[isotropic Eliashberg theory in PBEsol] ReTcZn intermetallic [P-3m1, #164]: superconducting temperature by isotropic Eliashberg theory = 1.9 K
[isotropic Eliashberg theory in PBEsol] Sr2Mg intermetallic [I4/mmm, #139]: superconducting temperature by isotropic Eliashberg theory = 0.0 K
[isotropic Eliashberg theory in PBEsol] SrNiP [P-6m2]: superconducting temperature by isotropic Eliashberg theory = 0.0 K
[isotropic Eliashberg theory in PBEsol] LiIrIn2 [Fm-3m]: superconducting temperature by isotropic Eliashberg theory = 0.1 K
[isotropic Eliashberg theory in PBEsol] La2Th intermetallic [R-3m, #166]: superconducting temperature by isotropic Eliashberg theory = 4.2 K
[isotropic Eliashberg theory in PBEsol] LiZrOsSn intermetallic [F-43m, #216]: superconducting temperature by isotropic Eliashberg theory = 4.5 K
[isotropic Eliashberg theory in PBEsol] LiAgBe4 [F-43m]: superconducting temperature by isotropic Eliashberg theory = 0.0 K
[isotropic Eliashberg theory in PBEsol] Ti3Nb3HgIn intermetallic [P4mm, #99]: superconducting temperature by isotropic Eliashberg theory = 0.5 K
[isotropic Eliashberg theory in PBEsol] RaBaAu [R3m]: superconducting temperature by isotropic Eliashberg theory = 0.0 K
[isotropic Eliashberg theory in PBEsol] Ra2PtAu intermetallic [Amm2, #38]: superconducting temperature by isotropic Eliashberg theory = 0.0 K
[isotropic Eliashberg theory in PBEsol] CsCl-type HgLu [Pm-3m, #221]: superconducting temperature by isotropic Eliashberg theory = 0.2 K
[isotropic Eliashberg theory in PBEsol] Ti6C2O [P-31m, #162]: superconducting temperature by isotropic Eliashberg theory = 5.2 K